Computed values

* Li-Nb co-doped h-BN-like GaN (8.33% Li, 8.33% Nb of cation sites), constrained to be planar, zero stress, one Ga₄₀Li₄Nb₄N₄₈ special quasirandom structure (SQS): r2SCAN+rVV10 CN_eff(N) 3.8, average bond length of N 1.960 Å